Computed values

* LiAlSiGeO6 in P2, -0.5% biaxial strain in the (010) plane: DFT (PBEsol) average electron effective mass 0.52 mₑ
* NaLiCoS2 in Cm: r2SCAN+rVV10 (remark: doubtful) average electron effective mass 2.66 mₑ
* CuNbO3 in C2/m, monoclinic, [001] axis strained uniaxially by +1%: DFT (r2SCAN) (remark: doubtful) average electron effective mass 2.15 mₑ
* Ba3Sc2Bi4 in C2/m, -1.5% biaxial strain in the (100) plane: WC average electron effective mass 1.78 mₑ
* In2Si2O7 in P21/m, -0.75% uniaxial strain along [100]: DFT (r2SCAN) average electron effective mass 0.35 mₑ
* double perovskite La2LiNbO6, +1% strain along [001], no Poisson relaxation: DFT (PBEsol) average electron effective mass 2.08 mₑ
* NbO8Sc2Ta in P2, monoclinic: optB88-vdW average electron effective mass 2.01 mₑ
* BCdLiN2 in I-4m2, tetragonal, lattice parameters set to LiMgBN2 values: hybrid DFT (HSE06) average electron effective mass 0.49 mₑ
* BrPoSb in P3m1, trigonal: r2SCAN+rVV10 average electron effective mass 0.10 mₑ
* scheelite-type CaMoO4 in I41/a, tetragonal: HISS average electron effective mass 2.62 mₑ
* Cu2F12Mg in P-4m2, tetragonal, at 0.5 GPa: rev-vdW-DF2 (remark: doubtful: the gap is so narrow that the bands may be inverted) average electron effective mass 0.73 mₑ
* ordered Si0.5Ge0.5 in P3m1, trigonal: DFT (r2SCAN) average electron effective mass 0.26 mₑ